{"compound": "Sc2O3", "space_group": "Pbcn", "method": "DD-r2SCANH", "bandgap difference (lowest direct − fundamental, DD-r2SCANH) [eV]": 0.07}